Simulation summary

r2SCAN+U gives K2NiRhF6 (I4/mmm) a conduction-band density-of-states effective mass of 2.8 m_0, an electron effective density of states (Nc) at 300 K of 1.2e+20 cm^-3, a CB1–CB2 separation within the CBM spin channel of 1.73 eV, an opposite-spin CB edge relative to the overall CB minimum of 0.70 eV, an effective mass of a hole (m*h) of 2.3 m_0 and a m*_DOS,h of 5.0 m_0.

DFT-r2SCAN gives IrSe2 (Pnma) a conduction-band density-of-states effective mass of 1.6 m_0, an electron effective density of states (Nc) at 300 K of 5.3e+19 cm^-3, an energy separation to the next conduction band of 0.00 eV, an effective mass of a hole (m*h) of 1.3 m_0, a m*_DOS,h of 2.9 m_0 and a Nv at 300 K of 1.2e+20 cm^-3.

r2SCAN+rVV10 predicts that C10H15NO2S (P21) has a conduction-band density-of-states effective mass of 8.9 m_0, an electron effective density of states (Nc) at 300 K of 6.7e+20 cm^-3, an energy separation to the next conduction band of 0.09 eV, an effective mass of a hole (m*h) of 3.9 m_0, a m*_DOS,h of 4.3 m_0 and a Nv at 300 K of 2.3e+20 cm^-3.

r2SCAN+rVV10 predicts that PuLi2NaBr8 (P-1) has a conduction-band density-of-states effective mass of 22 m_0, an electron effective density of states (Nc) at 300 K of 2.6e+21 cm^-3, a CB1–CB2 separation within the CBM spin channel of 0.08 eV, an effective mass of a hole (m*h) of 5.2 m_0, a m*_DOS,h of 5.0 m_0 and a Nv at 300 K of 2.8e+20 cm^-3.

DFT-r2SCAN predicts that SnZnO3 (Pnma) has a conduction-band density-of-states effective mass of 0.21 m_0, an electron effective density of states (Nc) at 300 K of 2.5e+18 cm^-3, an energy separation to the next conduction band of 3.29 eV, an effective mass of a hole (m*h) of 4.9 m_0, a m*_DOS,h of 10 m_0 and a Nv at 300 K of 8.5e+20 cm^-3.

r2SCAN+U predicts that VNb4O12 (P1) has a conduction-band density-of-states effective mass of 3.6 m_0, an electron effective density of states (Nc) at 300 K of 1.7e+20 cm^-3, a CB1–CB2 separation within the CBM spin channel of 0.20 eV, an opposite-spin CB edge relative to the overall CB minimum of 0.37 eV, an effective mass of a hole (m*h) of 16 m_0 and a m*_DOS,h of 10 m_0.

r2SCAN+U predicts that V3LaSr2O9 (C2/m) has a conduction-band density-of-states effective mass of 3.4 m_0, an electron effective density of states (Nc) at 300 K of 1.6e+20 cm^-3, a CB1–CB2 separation within the CBM spin channel of 0.01 eV, an effective mass of a hole (m*h) of 2.1 m_0, a m*_DOS,h of 9.6 m_0 and a Nv at 300 K of 7.4e+20 cm^-3.

DFT-r2SCAN gives V2SnO7 (Pa-3) a conduction-band density-of-states effective mass of 4.2 m_0, an electron effective density of states (Nc) at 300 K of 2.2e+20 cm^-3, an energy separation to the next conduction band of 0.00 eV, an effective mass of a hole (m*h) of 4.5 m_0, a m*_DOS,h of 8.4 m_0 and a Nv at 300 K of 6.1e+20 cm^-3.

r2SCAN+rVV10 predicts that TiY3K3Se8 (R-3m) has a conduction-band density-of-states effective mass of 2.7 m_0, an electron effective density of states (Nc) at 300 K of 1.1e+20 cm^-3, an energy separation to the next conduction band of 0.04 eV, an effective mass of a hole (m*h) of 0.67 m_0, a m*_DOS,h of 1.6 m_0 and a Nv at 300 K of 4.9e+19 cm^-3.

r2SCAN+rVV10 predicts that PuSr2KCl8 (P2/m) has a conduction-band density-of-states effective mass of 15 m_0, an electron effective density of states (Nc) at 300 K of 1.4e+21 cm^-3, a CB1–CB2 separation within the CBM spin channel of 0.05 eV, an opposite-spin CB edge relative to the overall CB minimum of 1.65 eV, a m*_DOS,h of 21 m_0 and a Nv at 300 K of 2.4e+21 cm^-3.

DFT-r2SCAN predicts that Sc2GeO5 (C2/c) has a conduction-band density-of-states effective mass of 1.3 m_0, an electron effective density of states (Nc) at 300 K of 3.7e+19 cm^-3, an energy separation to the next conduction band of 0.13 eV, an effective mass of a hole (m*h) of 7.0 m_0, a m*_DOS,h of 12 m_0 and a Nv at 300 K of 9.9e+20 cm^-3.

DFT-r2SCAN predicts that Cu3LuS3 (R-3) has a conduction-band density-of-states effective mass of 0.96 m_0, an electron effective density of states (Nc) at 300 K of 2.4e+19 cm^-3, an energy separation to the next conduction band of 0.31 eV, an effective mass of a hole (m*h) of 0.70 m_0, a m*_DOS,h of 1.3 m_0 and a Nv at 300 K of 3.7e+19 cm^-3.

DFT-r2SCAN gives SiP2O7 (P-1) a conduction-band density-of-states effective mass of 0.52 m_0, an electron effective density of states (Nc) at 300 K of 9.4e+18 cm^-3, an energy separation to the next conduction band of 1.94 eV, an effective mass of a hole (m*h) of 6.1 m_0, a m*_DOS,h of 8.8 m_0 and a Nv at 300 K of 6.5e+20 cm^-3.

r2SCAN+rVV10 predicts that ZrP2Se7 (Fddd) has a conduction-band density-of-states effective mass of 2.5 m_0, an electron effective density of states (Nc) at 300 K of 1e+20 cm^-3, an energy separation to the next conduction band of 0.00 eV, an effective mass of a hole (m*h) of 1.4 m_0, a m*_DOS,h of 1.8 m_0 and a Nv at 300 K of 6.3e+19 cm^-3.

r2SCAN+rVV10 predicts that AlBa3S4Cl (Pnma) has a conduction-band density-of-states effective mass of 0.85 m_0, an electron effective density of states (Nc) at 300 K of 2e+19 cm^-3, an energy separation to the next conduction band of 0.14 eV, an effective mass of a hole (m*h) of 1.6 m_0, a m*_DOS,h of 3.4 m_0 and a Nv at 300 K of 1.6e+20 cm^-3.

DFT-r2SCAN predicts that RbPdRhF6 (Imma) has a conduction-band density-of-states effective mass of 7.2 m_0, an electron effective density of states (Nc) at 300 K of 4.9e+20 cm^-3, a CB1–CB2 separation within the CBM spin channel of 0.15 eV, an effective mass of a hole (m*h) of 7.6 m_0, a m*_DOS,h of 9.1 m_0 and a Nv at 300 K of 6.9e+20 cm^-3.